{"formula": "AuBe5-type Cu5Lu", "case": "(1 1 0) facet, terminated by a half layer of Cu, with LuCu3 beneath", "xc": "r²SCAN", "work function [eV]": 4.17}
{"formula": "ScOCl (scandium oxychloride)", "sg": "Pmmn", "case": "nickel at the scandium position", "xc": "DD-RSH-CAM", "transition level above valence band (0/-1) [eV]": 1.35, "transition level below conduction band (0/-1) [eV]": 6.49}